First-principles data

Within r2SCAN, ThAu2 (P6/mmm) is found to have an Allen-Dynes logarithmic average frequency ω_ln calculated with the r2SCAN functional of 7.8 meV and an electron–phonon coupling constant times mean square phonon energy of 32 meV².

Within r2SCAN, Nb6C5N (C2/m) is found to have an Allen-Dynes logarithmic average frequency ω_ln calculated with the r2SCAN functional of 25.8 meV, a clean-limit London penetration depth (r2SCAN) of 51 nm, an intrinsic coherence length ξ_0 from r²SCAN of 23 nm, a relative spread of the superconducting gap Δ_k across the Fermi surface in r2SCAN of 25 %, a r2SCAN product λ⟨ω²⟩ of EPC constant and mean square phonon frequency of 1346 meV² and a depairing current density J_d of the defect-free crystal of 167 MA/cm².

ordered Sr0.25Ca0.75Si2 (P-3m1) was studied in r2SCAN, where its Allen-Dynes logarithmic average frequency ω_ln calculated with the r2SCAN functional equals 21.5 meV and its r2SCAN product λ⟨ω²⟩ of EPC constant and mean square phonon frequency equals 184 meV².

Within r2SCAN, Ac3Os (P6322) is found to have an Allen-Dynes logarithmic average frequency ω_ln calculated with the r2SCAN functional of 6.5 meV, a clean-limit London penetration depth (r2SCAN) of 98 nm, an intrinsic coherence length ξ_0 from r²SCAN of 883 nm and an electron–phonon coupling constant times mean square phonon energy of 25 meV².

ScNi2Ge (Fm-3m) was studied in r2SCAN, where its Allen-Dynes logarithmic average frequency ω_ln calculated with the r2SCAN functional equals 7.0 meV, its London penetration depth λ_L in the clean limit equals 74 nm, its intrinsic coherence length ξ_0 from r²SCAN equals 31 nm, its relative spread of the superconducting gap Δ_k across the Fermi surface in r2SCAN equals 36 % and its r2SCAN product λ⟨ω²⟩ of EPC constant and mean square phonon frequency equals 120 meV².

SrAlSn (P63mc) was studied in r2SCAN, where its Allen-Dynes logarithmic average frequency ω_ln calculated with the r2SCAN functional equals 10.1 meV, its clean-limit London penetration depth (r2SCAN) equals 71 nm, its intrinsic coherence length ξ_0 from r²SCAN equals 209 nm, its relative spread of the superconducting gap Δ_k across the Fermi surface in r2SCAN equals 67 % and its r2SCAN product λ⟨ω²⟩ of EPC constant and mean square phonon frequency equals 126 meV².

Within r2SCAN, BeB2 (P63mc) is found to have an Allen-Dynes logarithmic average frequency ω_ln calculated with the r2SCAN functional of 73.1 meV, a clean-limit London penetration depth (r2SCAN) of 55 nm, an intrinsic coherence length ξ_0 from r²SCAN of 829 nm, a relative spread of the superconducting gap Δ_k across the Fermi surface in r2SCAN of 124 % and a r2SCAN product λ⟨ω²⟩ of EPC constant and mean square phonon frequency of 2964 meV².

ordered CuSn0.75Ge0.25 (P-6m2) was studied in r2SCAN, where its Allen-Dynes logarithmic average frequency ω_ln calculated with the r2SCAN functional equals 10.4 meV, its clean-limit London penetration depth (r2SCAN) equals 30 nm, its intrinsic coherence length ξ_0 from r²SCAN equals 2750 nm and its r2SCAN product λ⟨ω²⟩ of EPC constant and mean square phonon frequency equals 74 meV².